crystal & space group & case & functional & remark & result \\
\hline
Zn-for-Mo substitution in a freestanding 2H-phase MoTe$_2$ monolayer & - & - & r2SCAN+rVV10 + spin-orbit coupling & such values missed their lab check & (1-/2-) defect level above the top of the valence band 1.24 eV; (1-/2-) defect level below the bottom of the conduction band -0.21 eV; ε(-1/-2) vs. vacuum -3.70 eV \\
alpha-quartz SiO2 & P3221 & C on O's site, net spin 0 μB at charge +2 and 1 μB at charge +1 & DFT-HSE06 & one charge is never the lowest (negative U) & (2+/1+) defect level above the top of the valence band 2.25 eV; (2+/1+) defect level below the bottom of the conduction band 5.57 eV \\
an extra Sb atom in amorphous Si2N2O & - & mean over cells' lowest sites & DD-PBE0 on r2SCAN geometries & not checked against measurements; a learned potential made the glass; the guest binds to a flaw of the glass in some cells & (3+/2+) defect level above the top of the valence band 1.23 eV; (2+/1+) defect level above the top of the valence band 1.75 eV; (1+/0) defect level above the top of the valence band 3.03 eV; (0/1-) defect level above the top of the valence band 3.39 eV \\
N on O's site in amorphous In-Zn oxide (In:Zn = 1:5) & - & at an O site originally bonded to Zn at 2.02 Å, Zn at 2.04 Å, Zn at 2.05 Å, In at 2.30 Å & DFT-HSE06 & a learned potential made the glass; not checked against measurements, and a related check on crystals missed; one site in one model & (1+/1-) defect level above the top of the valence band 1.45 eV \\
Cr on W's site beside a vacancy of Se in free-standing monolayer 2H-WSe2 & - & - & DFT-HSE06 & such values missed their lab check & (1+/0) defect level above the top of the valence band -0.01 eV; (1+/0) defect level below the bottom of the conduction band 2.08 eV; ε(+1/0) vs. vacuum -5.48 eV; (0/1-) defect level above the top of the valence band 1.00 eV; (0/1-) defect level below the bottom of the conduction band 1.08 eV; ε(0/-1) vs. vacuum -4.47 eV \\
cubic strontium titanium trioxide & Pm$\bar{3}$m & Mg interstitial & HSE06 + a hydrogenic model with r2SCAN's band mass & a lower state may be missing; the host's gap is unsure; this method missed its lab check & (2+/1+) defect level above the top of the valence band 3.33 eV; (2+/1+) defect level below the bottom of the conduction band 0.00 eV; (1+/0) defect level above the top of the valence band 3.33 eV; (1+/0) defect level below the bottom of the conduction band 0.00 eV \\
wurtzite GaN & P63mc & vacancy of Ga, net spin 2 μB at charge -1 and 1 μB at charge -2 & HISS & this method missed its lab check & (1-/2-) defect level above the top of the valence band 2.26 eV; (1-/2-) defect level below the bottom of the conduction band 1.80 eV \\
indium gallium zinc oxide (InGaZnO$_4$) & P2/m & Ga-site vacancy neighboring a H interstitial, cation-ordered structure, total magnetic moment 1 μB for q = +1 and 0 μB for q = 0 & DFT-HSE06 & one charge is never the lowest (negative U) & (1+/0) defect level above the top of the valence band 1.43 eV; (1+/0) defect level below the bottom of the conduction band 1.59 eV \\
elemental silicon (Si) & - & Cd interstitial, net spin moment: 1 μB for charge +1, 0 μB for charge 0, metastable defect configuration for charge 0 & DFT-r2SCAN & one charge is never the lowest (negative U); this method missed its lab check & (1+/0) defect level above the top of the valence band 0.58 eV; (1+/0) defect level below the bottom of the conduction band 0.20 eV \\
3R-moly disulfide & - & Hf substitutional on Mo & G0W0@r2SCAN + r2SCAN+rVV10 relaxation energies & spin-orbit coupling matters here, and is left out; less sure for a partly filled d or f shell; not converged with the cell's size; not checked against measurements & (1-/2-) defect level above the top of the valence band 0.69 eV \\
N occupying the oxygen site in amorphous 3:2:1 In-Ga-Zn oxide & - & mean across sites & DFT-r2SCAN & a learned potential made the glass; not checked against measurements, and a related check on crystals missed & (1+/1-) defect level above the top of the valence band 0.64 eV \\
t-hafnium(IV) oxide & - & In substitutional on Hf & DFT-HSE06 & the host's gap may be too narrow; not checked against measurements & (1-/3-) defect level above the top of the valence band 5.42 eV; (1-/3-) defect level below the bottom of the conduction band 0.89 eV \\